When a neutral vacant silver site (site 2 of 2) in AgH2SO5 in P-1 (pure-element reservoirs, 36-atom supercell) is calculated with r²SCAN+D3(BJ)-ATM, the formation energy is 1.98 eV.
We ran r2SCAN on a calcium atom occupying a zirconium lattice site (8-fold site) in Mn5Si3-type Zr5Si3 in P6_3/mcm (10% Ca-doped) and found that its lattice constant a is 8.011 Å, its lattice constant c is 5.664 Å, its mean distance from the doped site to its 8 nearest neighbours is 2.882 Å and its change in volume per atom is 2.054 %.
When a slab model of the (001) surface of Ti2NbGe6 (~14 Å thick ({0001} of the parent hexagonal lattice)) is calculated with HSE06, the theoretical band gap is 0.00 eV.
We ran PBEsol on a manganese atom occupying a cobalt lattice site in Co2AuTe4 in I4_1/amd (1 out of 8) and found that its density of states within about 0.4 eV of the Fermi level is 0.449 states/eV per atom, its spin polarisation near the Fermi level is -6.02 %, its net spin moment of the cell is 2.345 μB and its largest spin moment on one atom is 2.607 μB.
We ran HSE03 on V8Mo4Cr(100) in C2/m (8.5-Å-thick slab) (remark: doubtful: it includes the strain energy of another functional's geometry) and found that its surface energy is 3.17 J/m2.
When Ti3Ir in Immm is calculated with r²SCAN-L, the density of states within about 0.2 eV of the Fermi level is 1.059 states/eV per atom and the mean Fermi velocity is 2.744 10⁵ m/s.
When a tantalum atom occupying a titanium lattice site in LN-type ZnTiO3 (1 out of 14) is calculated with PBEsol, the net spin moment of the cell is 0.993 μB and the largest spin moment on one atom is 0.097 μB.
When Ti2Cr2C3(10-11) in R-3m (10.1-Å-thick slab) is calculated with r2SCAN (remark: doubtful: the reference from which the result counts may be unsound), the surface energy is 2.60 J/m2.
When a magnesium atom occupying a zinc lattice site in Ba2Zn in I4/mmm (1 out of 9) is calculated with rMS-RPBEl, the density of states within about 0.4 eV of the Fermi level is 0.986 states/eV per atom.
When LaYInGa(110) in P4mm (13.0-Å-thick slab) is calculated with optPBE-vdW, the work function is 3.58 eV.
We ran PBEsol on a mercury atom occupying a gallium lattice site in RuPdGaAl in Pmmm (1 out of 8) and found that its density of states within about 0.4 eV of the Fermi level is 0.293 states/eV per atom.
When a slab model of the (001) surface of Nb2Ru (ca. 10 Å thick, outermost niobium exchanged for tantalum) is calculated with LDA, the theoretical band gap is 0.00 eV.
We ran r2SCAN on Mg2Pd10AlGa3 in Amm2 and found that its density of states within about 0.4 eV of the Fermi level is 0.338 states/eV per atom and its energy of mixing from MgPd5Al2 and MgPd5Ga2 in the I4/mmm structure is -0.018 meV/atom.
We ran r2SCAN on a fluorine atom occupying an oxygen lattice site in ScO in P6_3/mmc (1 out of 18) and found that its density of states within about 0.4 eV of the Fermi level is 0.347 states/eV per atom.
We ran PBEsol on the (010) surface of Ag3Zn3Al2 in C2/m (11.4 Å film) and found that its surface energy is 0.87 J/m2.
We ran optB88-vdW on LaPdSn(001) in Pnma (7.9-Å-thick slab) and found that its density of states within about 0.2 eV of the Fermi level is 0.731 states/eV per atom.